crystal	symmetry	theory	shear modulus μ [GPa]	modulus of elasticity [GPa]
ordered ScTe₀.₅Se₀.₅	R-3m	r2SCAN	37	95
CdSi₆Te₁₈Y₅	P321	r²SCAN+rVV10	12	30
Ca₆HfO₈	Fm-3m	r2SCAN	74	181
Al₁₂FeMn	Amm2	r2SCAN	71	173
AlMgSbTe	Pc	r²SCAN+rVV10	20	53
C₈CsNb₁₂Se₈	P-3m1	r2SCAN	32	80
F₂N₆Y₅Zr₂	R-3m	r2SCAN	92	218
ScBeAlC2	P3m1	r2SCAN	158	369
Au₃N₂Ta₆	C2/m	r2SCAN	64	174
pyrochlore O₇Tm₂V₂	-	r²SCAN+U	105	272
SrNiO3	P63cm	r²SCAN+U	51	131
Ra5Hg4As2	P-3m1	r²SCAN+D4	6	17